Computed values

compound, space group, theory, volume [Å³/atom]
Ta₂Nb₂Pt, Cm, LDA, 17